Calculated properties

At the PBEsol+DMFT level, the (110) facet of tetragonal Mn3Co (space group P4/mmm, tetragonal) (d_slab = 3.9 Å) shows a largest lasting moment of a d shell in the paramagnet of 3.327 μB and a largest instantaneous moment of a d shell of 3.534 μB.
According to PBEsol+DMFT, the (110) facet of tetragonal TiW2CrN2 (space group P4mm, tetragonal) (d_slab = 6.3 Å) has a largest lasting moment of a d shell in the paramagnet of 0.262 μB, a largest instantaneous moment of a d shell of 1.922 μB and a mass enhancement of the quasiparticles of 1.123.
According to PBEsol+DMFT, hexagonal WCoGe (space group P-62m, hexagonal) has a largest lasting moment of a d shell in the paramagnet of 0.315 μB, a largest instantaneous moment of a d shell of 1.433 μB and a mass enhancement of the quasiparticles of 1.315.
According to PBEsol+DMFT, a substitutional Si impurity at the Sb site (Si_Sb) in cubic V6GeSb (space group Pm-3, cubic) (1 out of 4) has a largest lasting moment of a d shell in the paramagnet of 0.307 μB and a largest instantaneous moment of a d shell of 1.907 μB.
At the PBEsol+DMFT level, a thin film exposing the (100) face of NiS2 (thickness ~9 Å, O replacing the outermost S atoms) shows a largest lasting moment of a d shell in the paramagnet of 0.327 μB, a largest instantaneous moment of a d shell of 1.100 μB and a mass enhancement of the quasiparticles of 1.646.
According to PBEsol+DMFT, cubic RuFeIrSi (space group F-43m, cubic) has a largest lasting moment of a d shell in the paramagnet of 2.755 μB and a largest instantaneous moment of a d shell of 2.917 μB.
According to PBEsol+DMFT, a thin film exposing the (100) face of Mn3Ga2Al2 (~8 Å thick, indexed on the ordered crystal's axes, outermost Al replaced by Tl) has a largest lasting moment of a d shell in the paramagnet of 3.285 μB and a largest instantaneous moment of a d shell of 3.470 μB.
At the PBEsol+DMFT level, the (001) facet of orthorhombic Ti2NbPt3 (space group Imma, orthorhombic) (d_slab = 11.8 Å) shows a largest lasting moment of a d shell in the paramagnet of 0.458 μB, a largest instantaneous moment of a d shell of 1.831 μB and a mass enhancement of the quasiparticles of 1.233.
According to PBEsol+DMFT, orthorhombic W2MoVS8 (space group Imm2, orthorhombic) has a largest lasting moment of a d shell in the paramagnet of 0.271 μB and a largest instantaneous moment of a d shell of 1.791 μB.
According to PBEsol+DMFT, tetragonal La4CoTe2 (space group I4/mmm, tetragonal) has a largest lasting moment of a d shell in the paramagnet of 0.052 μB, a largest instantaneous moment of a d shell of 1.368 μB and a mass enhancement of the quasiparticles of 1.031.
According to PBEsol+DMFT, Si substituting for O (next to 2 Nb and 1 Sc) in wolframite-type ScNbO4 (space group P2/c) (12.5% Si) has a largest lasting moment of a d shell in the paramagnet of 0.000 μB and a largest instantaneous moment of a d shell of 1.462 μB.
According to PBEsol+DMFT, orthorhombic Pt4NiAl4Co (space group Amm2, orthorhombic) has a largest lasting moment of a d shell in the paramagnet of 0.936 μB, a largest instantaneous moment of a d shell of 1.601 μB and a mass enhancement of the quasiparticles of 2.128.